When rhombohedral CdAlSbS in R3m, No. 160 is calculated with r2SCAN with spin-orbit coupling, the Rashba-like share of the spin pattern at the bottom of the conduction band (r2SCAN meta-GGA) is 100 %, the r²SCAN single-axis weight of the spin polarisation at the bottom of the conduction band is 50 %, the r²SCAN-calculated overall uniaxial share of spin polarisation at the conduction band edge is 50 % and the valley splitting at the valence band maximum (r2SCAN) is 0.000 meV.